Calculated properties

Compound & Space group & Case & Theory & Remark & Result \\
\hline
Si(100)-(2×1) with coadsorbed NH$_2$ and H (one pair per dimer, all NH$_2$ along one edge of the dimer row) & - & band of the Si-N stretch of NH2 bonded to Si (4 modes per cell) at the reacting site before the step N-H* + MoO2Cl2 → N-MoO2Cl* + HCl, cell area 1.2 nm² & r2SCAN+rVV10 & - & ω$_{harm}$ (intensity-weighted mean) 818 cm^-1; ν̃_harm with H replaced by ²H 777 cm^-1 \\
bare Pt(111) & - & band of the Mo-O stretch of O bonded to Mo (one mode per cell) at the reacting site after the step MoO2Cl2 → MoOCl2* + O*, 1.1 nm² cell & r2SCAN+rVV10 & such values missed their lab check in r2SCAN+rVV10; the product may have lower forms & harm. freq. 1009 cm^-1 \\
tetragonal SrTiO3 & I4/mcm & vacancy of Sr next to interstitial H, charge -1, Cs symmetry, local vibrational mode: the highest of 2, mainly a stretch of O-H & r²SCAN & the perfect host has unstable modes in r2SCAN & harm. freq. 3717 cm^-1; harmonic wavenumber with deuterium substituted for the hydrogen atom of the defect 2704 cm^-1; harmonic vibrational frequency with ¹⁸O substituted for ¹⁶O at an O site 0.97 Å from the defect H atom 3705 cm^-1 \\
monoclinic indium gallium zinc oxide InGaZnO$_4$ & P2/m & Al–vacancy defect pair (Al$_\text{Ga}$–V$_\text{Ga}$), Ga and Zn ordered in rows, charge -3, C1 symmetry, further mode above the host's phonon bands: the only one, largest on an O with 1 Ga and 2 Zn as neighbours & r²SCAN & - & harm. freq. 735 cm^-1 \\